1. CuIrS2 (space group R-3m): r²SCAN formation energy -0.39 eV/atom
2. V2Ga3 (space group C2/m): HSE12 volume 14.2 Å³/atom
3. rock-salt tin telluride (space group Fm-3m), uniaxial [001] strain of -0.75%: r²SCAN energy relative to the unstrained cell 0.914 meV/atom, uniaxial stress, positive in tension -1.021 GPa
4. EuAgSF (space group P4/nmm): GGA-PBEsol bulk modulus 74 GPa
5. Ti2Te (space group I4/mmm): AM05 formation energy -0.48 eV/atom
6. Zr3Cu4Ge2 (space group P-62m): r2SCAN+D3(BJ) density of states within about 0.2 eV of the Fermi level 0.338 states/eV per atom
7. KBeSb (space group P-6m2): vdW-DF2 elastic constant C13 5.82 GPa, elastic constant C33 44.53 GPa, elastic constant C44 11.51 GPa, Poisson's ratio (Hill average) 0.210, longitudinal speed of sound in a polycrystal 4.248 km/s, transverse speed of sound in a polycrystal 2.573 km/s
8. GdYIr3Ga (space group R3m): PBEsol+U (remark: doubtful: it includes the strain energy of another functional's geometry) energy of mixing from Y2Ir3Ga and Gd2Ir3Ga in the R-3m structure 1.410 meV/atom